First-principles data

formula & system & theory & remark & result \\
\hline
NH$_2$ on am-Ta$_2$O$_5$ with a surface OH concentration of 4.7×10¹⁴ cm⁻² & coverage 0.79 per nm², intact & r²SCAN+rVV10 & one small patch, and a learned potential made the glass; the surface is metastable, as it has a lower form; at best metastable, as a reacted form is lower in r2SCAN+rVV10 & minimum N-Ta distance between adsorbate N and surface Ta 2.28 Å; shortest hydrogen bond donated by the adsorbate's N-H group, H···O distance 2.17 Å; largest change in d(N–H) from the free to the adsorbed molecule -0.006 Å \\
unsupported (001) nanosheet comprising 6 cationic layers of m-Hf$_{0.5}$Zr$_{0.5}$O$_2$ (P21/c) & Hf and Zr in alternate planes, with 3 H2O taken up on each face per 27 Å² cell & r²SCAN+rVV10 & not checked against measurements; some molecules are loosely bound and turn easily; sensitive to the arrangement of H & mean cation–O bond length for 2-coordinate O on the higher-vacuum-level side 2.03 Å; mean Bader charge on O atoms coordinated to 2 cations on the higher-vacuum-level face -1.28 e \\